First-principles data

Q: What does HSE06 on r2SCAN geometries give for an O atom (neighbours Ga at 1.80 Å (which has 4 O), Zn at 1.90 Å (4 O), Zn at 2.01 Å (4 O); 1.72 Å from the defect) at an O vacancy (charge +2; the missing O was bonded to 1 In, 1 Ga and 1 Zn; nearest metals Zn at 1.7 Å, In at 2.3 Å, Ga at 2.3 Å, Ga at 3.3 Å and Zn at 3.5 Å) in reduced-density amorphous InGaZnO4 (ρ = 4.75 g cm⁻³) (remark: such values missed their lab check; a learned potential made the glass)?
A: The quadrupole coupling C_Q of ¹⁷O is 5.68 MHz and the field-gradient asymmetry η is 0.69.